First-principles data

fct PtFe, temp. 600 K by r²SCAN → heat-carrier mean free path (median) 6.9 nm, median vg of heat-carrying phonons 2.3 km/s, κ-weighted median phonon relaxation time 2.6 ps
GdSF in P4/nmm, at 600 K by r²SCAN → heat-carrier mean free path (median) 10 nm, median vg of heat-carrying phonons 2.6 km/s, κ-weighted median phonon relaxation time 3.5 ps
bowieite (Rh2S3), temp. 600 K by r²SCAN → heat-carrier mean free path (median) 48 nm, median vg of heat-carrying phonons 3.5 km/s, κ-weighted median phonon relaxation time 12 ps
hexagonal RhCuO2 in P6_3/mmc, temp. 300 K by r²SCAN → heat-carrier mean free path (median) 130 nm, median vg of heat-carrying phonons 3.4 km/s, κ-weighted median phonon relaxation time 39 ps
tetragonal Pt2Si in I4/mmm, temp. 300 K by r²SCAN → heat-carrier mean free path (median) 33 nm, median vg of heat-carrying phonons 2.1 km/s, κ-weighted median phonon relaxation time 14 ps
langasite-type TaGa3Ba3Si2O14, temp. 300 K by r²SCAN → heat-carrier mean free path (median) 47 nm, median vg of heat-carrying phonons 2.6 km/s, κ-weighted median phonon relaxation time 14 ps
Sr5Cr2N6 in C2/c, at 300 K by r²SCAN → heat-carrier mean free path (median) 5.0 nm, median vg of heat-carrying phonons 1.8 km/s, κ-weighted median phonon relaxation time 3.3 ps
AlWO4 in C2/m, at 600 K by r²SCAN+U → heat-carrier mean free path (median) 24 nm, median vg of heat-carrying phonons 4.0 km/s, κ-weighted median phonon relaxation time 5.9 ps
orthorhombic SnK2O3 in Pnma, temp. 300 K by r²SCAN → heat-carrier mean free path (median) 2.5 nm, median vg of heat-carrying phonons 2.3 km/s, κ-weighted median phonon relaxation time 1.3 ps
Ba2MgB6O12 in R-3, at 300 K by r²SCAN → heat-carrier mean free path (median) 29 nm, median vg of heat-carrying phonons 3.1 km/s, κ-weighted median phonon relaxation time 7.0 ps
orthorhombic MgSe2 in Pnnm, temp. 300 K by r²SCAN → heat-carrier mean free path (median) 28 nm, median vg of heat-carrying phonons 2.3 km/s, κ-weighted median phonon relaxation time 14 ps
hexagonal GaLuO3 in P6_3cm, temp. 600 K by r²SCAN → heat-carrier mean free path (median) 56 nm, median vg of heat-carrying phonons 3.0 km/s, κ-weighted median phonon relaxation time 16 ps
Cs2Sb3O(PO4)3 in P-1, at 300 K by r²SCAN → heat-carrier mean free path (median) 6.3 nm, median vg of heat-carrying phonons 1.5 km/s, κ-weighted median phonon relaxation time 4.2 ps
hexagonal Rh2Se3O9 in P6_3/m, temp. 600 K by r²SCAN → heat-carrier mean free path (median) 33 nm, median vg of heat-carrying phonons 2.4 km/s, κ-weighted median phonon relaxation time 13 ps
orthorhombic NiCu2F5 in Cmcm, temp. 300 K by r²SCAN+U → heat-carrier mean free path (median) 9.8 nm, median vg of heat-carrying phonons 2.0 km/s, κ-weighted median phonon relaxation time 3.3 ps
tetragonal ScYOSe2 in P4/nmm, temp. 300 K by r²SCAN → heat-carrier mean free path (median) 14 nm, median vg of heat-carrying phonons 2.6 km/s, κ-weighted median phonon relaxation time 5.8 ps
rhombohedral TiZnY2O6 in R3, temp. 600 K by r²SCAN → heat-carrier mean free path (median) 17 nm, median vg of heat-carrying phonons 3.2 km/s, κ-weighted median phonon relaxation time 4.4 ps
α-AlF3, temp. 300 K by r²SCAN → heat-carrier mean free path (median) 13 nm, median vg of heat-carrying phonons 3.5 km/s, κ-weighted median phonon relaxation time 4.2 ps
monoclinic TiEuO3Cl in C2/m, temp. 300 K by r²SCAN → heat-carrier mean free path (median) 19 nm, median vg of heat-carrying phonons 2.6 km/s, κ-weighted median phonon relaxation time 7.3 ps
NbO2F in Cc, at 300 K by r²SCAN → heat-carrier mean free path (median) 4.2 nm, median vg of heat-carrying phonons 3.0 km/s, κ-weighted median phonon relaxation time 1.3 ps
rhombohedral ErKS2 in R-3m, temp. 600 K by r²SCAN+rVV10 → heat-carrier mean free path (median) 13 nm, median vg of heat-carrying phonons 2.3 km/s, κ-weighted median phonon relaxation time 5.5 ps
rhombohedral PtFeMg2O6 in R3, temp. 300 K by r²SCAN+U → heat-carrier mean free path (median) 62 nm, median vg of heat-carrying phonons 3.4 km/s, κ-weighted median phonon relaxation time 15 ps
hexagonal Y3NaSiS7 in P6_3, temp. 600 K by r²SCAN → heat-carrier mean free path (median) 12 nm, median vg of heat-carrying phonons 3.0 km/s, κ-weighted median phonon relaxation time 3.7 ps
monoclinic NiPSe3 in C2/m, temp. 600 K by r²SCAN+rVV10 → heat-carrier mean free path (median) 35 nm, median vg of heat-carrying phonons 2.6 km/s, κ-weighted median phonon relaxation time 11 ps
trigonal YF3 in P-3c1, temp. 300 K by r²SCAN → heat-carrier mean free path (median) 5.3 nm, median vg of heat-carrying phonons 2.8 km/s, κ-weighted median phonon relaxation time 1.8 ps
rhombohedral Al2CaSb2O7 in R32, temp. 600 K by r²SCAN → heat-carrier mean free path (median) 14 nm, median vg of heat-carrying phonons 2.7 km/s, κ-weighted median phonon relaxation time 5.4 ps
Ag2Cr2RhS6 in C2/m, at 300 K by r²SCAN → heat-carrier mean free path (median) 22 nm, median vg of heat-carrying phonons 2.6 km/s, κ-weighted median phonon relaxation time 8.0 ps
CsAsOF4 in P21/c, at 300 K by r²SCAN → heat-carrier mean free path (median) 4.7 nm, median vg of heat-carrying phonons 1.4 km/s, κ-weighted median phonon relaxation time 3.4 ps
cubic HfS2 in Fd-3m, temp. 300 K by r²SCAN → heat-carrier mean free path (median) 80 nm, median vg of heat-carrying phonons 2.0 km/s, κ-weighted median phonon relaxation time 34 ps
Li9NS3 in Pm-3m, at 300 K by r²SCAN → heat-carrier mean free path (median) 16 nm, median vg of heat-carrying phonons 4.4 km/s, κ-weighted median phonon relaxation time 2.8 ps
orthorhombic ZrScCuS4 in Imma, temp. 600 K by r²SCAN → heat-carrier mean free path (median) 51 nm, median vg of heat-carrying phonons 2.9 km/s, κ-weighted median phonon relaxation time 13 ps
rhombohedral Ge2TeSe in R3m, temp. 300 K by r²SCAN+rVV10 → heat-carrier mean free path (median) 14 nm, median vg of heat-carrying phonons 1.5 km/s, κ-weighted median phonon relaxation time 8.9 ps